Computed values

When ZnTiF6 (R-3) is calculated with PBEsol (remark: doubtful: two programs disagree under PBEsol), the volume is 13.8 Å³ per atom.

When Zr2O (P-3m1) is calculated with WC, the density of states within about 0.2 eV of the Fermi level is 0.327 states/eV per atom and the mean Fermi velocity is 4.956 10⁵ m/s.

We ran r2SCAN+rVV10 on Pb3Sn2S2Se3 (R3m) and found that its formation energy is -0.60 eV per atom.

When FeGa2Si (P63/mmc) (on the lattice of FeAl2Si) is calculated with PBEsol (remark: without LO-TO splitting), the highest zone-center phonon is 379 cm⁻¹.

We ran PBEsol+SOC on V2AlZn5 (C222) and found that its magnetic moment is 0.56 μB per atom.

When half-Heusler TiCoAs is calculated with AM05 (remark: doubtful), the hole mass (harmonic mean over directions) is 0.718 m_e.

We ran LDA on CsCN (Pmmn) and found that its volume is 27.9 Å³ per atom.

When RuCuIn (P4/nmm) is calculated with PET-MAD-S 1.6 (machine-learned potential), the lowest optical phonon at the zone centre (negative if imaginary) is 69.00 cm⁻¹.

When ordered In0.2Ga0.8P0.4As0.6 (R3m) (-1.2% isotropic strain within the (0001) plane) is calculated with HSE06, the calculated band gap is 1.50 eV.

We ran PBEsol on CsGaF4 (P4/mmm) and found that its highest zone-centre vibration of the computed cell is 597.7 cm⁻¹.

When Fr2BaPbF6 (R3) is calculated with HSE06, the density is 6.139 g/cm³, the mean distance to the nearest neighbour is 2.604 Å, the lattice constant a is 7.051 Å, the lattice constant c is 17.05 Å, the mean distance from Pb to its 6 nearest neighbours is 2.463 Å and the mean distance from Ba to its 6 nearest neighbours is 2.570 Å.

We ran PET-MAD-S 1.6 (machine-learned potential) on NiAs-type TiSe (P6_3/mmc) (+2% isotropic strain within the (11-20) plane) and found that its energy relative to the unstrained cell is 9.797 meV/atom and its mean in-plane stress, positive in tension is 4.502 GPa.